Q: What does PBE+U give for orthorhombic LaTaO4?
A: The computed electronic band gap is 3.31 eV.

Q: What does GW (G₀W₀@PBE) give for the aluminum tantalum oxide AlTaO4 (space group Cmmm, #65)?
A: The computed electronic band gap is 3.54 eV.

Task: estimate the HSE03 result for ordered Cd0.25Mg0.75O (space group P3m1, #156).
Answer: computed electronic band gap 2.39 eV

Q: What does GGA-PBEsol give for B6N5As (space group Cm, #8)?
A: The computed electronic band gap is 0.24 eV.